DFT results

Compound	System	Theory	r_min(Co–Si) measured from the solute [Å]	r_min(Co–Mo) measured from the solute [Å]	Co solute charge from Bader analysis [e]	Magnetic moment of the Co solute (Hirshfeld) [μ_B]	Cobalt solute atomic volume from Voronoi analysis [Å3]
Co substituting for Si at the (112)[1-10] symmetric tilt grain boundary in C11b MoSi2	most stable site, one solute atom per 0.82 nm²	r²SCAN	2.20	2.54	-0.45	1.30	13.9